* bare CoSi$_2$(111) slab whose topmost trilayer is Si–Co–Si, Si atom (in C4H12NSi; bonded to 2 H and N, and to Co of the surface) of reacted SiH3(NEt2) (split into C4H12NSi (on Co and Si) and H (on Co and Si)), coverage 0.91 × 10¹⁴ cm⁻²: RPBE ΔSCF on r²SCAN+rVV10 geometries (remark: its lab check passed, but had no case like this; other products may be lower) silicon 2p3/2 electron binding energy below the Fermi level after calibration against a single experimental peak 100.18 eV, ΔE$_B$(Si 2p3/2) relative to the substrate line 0.68 eV
* gaseous AlCl(OiPr)⁻, singlet, anion of: chloro(isopropoxo)aluminium: ωB97X-D3(BJ) Al Hirshfeld charge -0.12 e, Cl Hirshfeld charge -0.43 e, Hirshfeld charge on the isopropoxide ligand -0.45 e
* SiBr$_4$ on O-precovered Ru(0001) (quarter monolayer, hcp hollows, 2×2 periodicity), coverage 0.99 per nm², reacted: split into SiBr2 (on O and Ru) and 2 × Br (on Ru), 2 Br-Si bonds opened: vdW-DF2 (remark: not checked against measurements; other products may be lower) adsorption energy of the reacted state relative to the gas-phase molecule (negative if exothermic) -2.48 eV
* hydroxylated monoclinic HfO2(001), with 7.6 bridging OH per nm², after replacing 3.8 OH per nm² by F, reaction OH(surface) + HF(g) → F(surface) + H2O(g), 1.05 nm² cell: r²SCAN+rVV10 (remark: not checked against measurements) average reaction energy from zero to this coverage -0.45 eV, mean differential reaction energy over the coverage step from 1.9 per nm² to this coverage -0.44 eV